First-principles data

crystal  space group  theory  result
tetragonal MnRh5Zn4  #123  DFT-r2SCAN  elastic tensor component C11 257 GPa; elastic tensor component C12 157 GPa; elastic tensor component C13 159 GPa; elastic tensor component C33 257 GPa; elastic tensor component C44 114 GPa; elastic tensor component C66 116 GPa
pyrite-type copper diselenide  -  DFT-r2SCAN  bulk modulus B 72 GPa